Calculated properties

thermal ALD of Ir on Ir(100) using sequential pulses of CpIr(C2H4)2, O3 and H2, doses: 10 Pa for 2 s then 100 Pa for 10 s then 100 Pa for 10 s, with 5 s purges
functional: a mean-field microkinetic model on r2SCAN+rVV10//rev-vdW-DF2 (worse than guessing on published processes)
remark: this model missed its lab check; the model has no sink for the precursor's carbon, so any that stays limits growth; self-limited growth
net Ir atom uptake per ALD cycle at 100 °C: 0.66 atoms/nm²
net Ir atom uptake per ALD cycle at 200 °C: 1.9 atoms/nm²
net Ir atom uptake per ALD cycle at 300 °C: 1.9 atoms/nm²
net Ir atom uptake per ALD cycle at 400 °C: 1.7 atoms/nm²